First-principles data

At the LAK on r²SCAN geometries level, C-doped InSb (F-43m, 2.3×10²⁰ cm⁻³, 1.56% of In sites substituted) (periodically arranged neutral impurities, cell dimensions from r2SCAN+rVV10 for the undoped crystal, no spin-orbit interaction) (remark: not checked against measurements; the conduction band edge is ill-defined) shows a ΔE_C on doping, lowest sublevel of the split edge of -0.524 eV, a CB-edge spectral weight in the lowest split level of 38 %, a ΔE of the second-lowest split CBM level (doped minus undoped) of 0.228 eV and a Bloch spectral weight of the next-to-lowest level of the split CB edge of 58 %.
At the LAK on r²SCAN+rVV10 geometries level, substitutionally doped 2H-MoSe2 (P63/mmc, Cl on Se, site fraction 6.25%, N_Cl = 2.0×10²¹ cm⁻³) (bulk vdW solid, neutral dopant array, undoped-host lattice parameters from r2SCAN+rVV10, site point group 3m, SOC off) (remark: not checked against measurements; another form is close in energy, and other methods may prefer it; its carriers are neither clearly free nor bound; the conduction band edge is ill-defined) shows an energy change from undoped to doped crystal for the lowest majority-spin sublevel of the conduction band minimum of -0.622 eV, a spectral weight of the lowest-energy component of the split conduction band edge E_c for majority-spin electrons of 14 %, a doping-induced shift of the second-lowest sublevel of the split conduction band edge (majority spin) of -0.167 eV, a spectral weight of the second-lowest level into which the conduction band edge splits, majority spin of 55 %, a doping-induced shift of the third-lowest level into which the conduction band edge splits, majority spin of 0.134 eV and a majority-spin weight of the third-lowest level split from the CBM of 16 %.